Ni5CdP (P4/mmm) by OFR2 -> calculated band gap E_g 0.00 eV
Mn₆FeInO₂ (Fm-3m), -3.6% biaxial strain in the (001) plane, other dimensions held by PBEsol+DMFT -> calculated band gap E_g 0.00 eV
HfZr₃O₈ (P-4m2) by DFT-HSE06 -> calculated band gap E_g 5.82 eV
Sr₂Zn₄Ga₃Sn (P-4m2) by optB86b-vdW -> calculated band gap E_g 0.00 eV
C₄H₁₂Br₄FeAs (F-43m) by HSE06+D3 -> calculated band gap E_g 3.23 eV
Rb2VBr5 (I4mm), -2.4% uniaxial strain along [001], other dimensions held by mBEEF -> calculated band gap E_g 0.00 eV
SnIn₂GeP₄ (Fmm2), -1.5% biaxial strain in the (001) plane by mBEEF -> calculated band gap E_g 0.00 eV
Lu₂TaNbO₈ (P2) by HSE03 -> calculated band gap E_g 4.86 eV